Within HSE06 hybrid DFT, Al$_2$AsSbO$_8$ [Cmmm] is found to have a density of 5.510 g/cm³, a mean distance to the nearest neighbour of 1.859 Å, a lattice constant a of 6.140 Å, a lattice constant b of 6.383 Å, a lattice constant c of 5.824 Å and a mean distance from the As site to its 6 nearest neighbours of 1.836 Å.
Within vdW-DF, CaPdLiZn [R3m] is found to have a density of states within about 0.2 eV of the Fermi level of 0.468 states/eV per atom and a mean Fermi velocity of 6.394 10⁵ m/s.
half-Heusler TiPtGe ((001) plane strained biaxially by -1.6%) was studied in HSE06 hybrid DFT, where its volume equals 17.2 Å³ per atom.
Te4AsP3Cl4 [P3m1] was studied in HSE06+D3, where its density equals 4.163 g/cm³, its mean distance to the nearest neighbour equals 2.482 Å, its lattice constant a equals 7.566 Å, its lattice constant c equals 6.597 Å, its mean distance from As to its 6 nearest neighbours equals 2.708 Å and its mean distance from P to its 6 nearest neighbours equals 2.790 Å.